Simulation summary

crystal & symmetry & case & method & PBEsol decomposition energy ΔE_decomp (compound minus competing-phase mixture) [meV atom⁻¹] \\
\hline
KLi(ClO4)2 & No. 147 & compare: mixture & PBEsol against the same mixture & -70 \\
SmAg4In & No. 216 & compare: mixture & PBEsol against the same mixture & -4 \\
(PH4)(HF2) & No. 113 & compare: mixture & PBEsol against the same mixture & -1 \\
Cs3Ag2O4 & No. 63 & compare: mixture & PBEsol against the same mixture & -6 \\
D88 Zr5Si3 & - & compare: mixture & PBEsol against the same mixture & 27 \\
Li4ZnF6 & No. 5 & compare: mixture & PBEsol against the same mixture & 18 \\
Ca(ClO4)2 & No. 70 & compare: mixture & PBEsol against the same mixture & 19 \\
BaSr2As2 & No. 164 & compare: mixture & PBEsol against the same mixture & 15 \\
MgCN2 & No. 166 & compare: mixture & PBEsol against the same mixture & -273 \\
L21 MgNi2Sb & - & compare: mixture & PBEsol against the same mixture & 64 \\
TiP2 & No. 62 & compare: mixture & PBEsol against the same mixture & -111 \\
Cs3MoO3 & R-3 & compare: mixture & PBEsol against the same mixture & 41 \\